Computed values

According to r2SCAN+rVV10, NiTe (space group P4/nmm, no. 129) has a net spin moment of 0.00 μB/atom.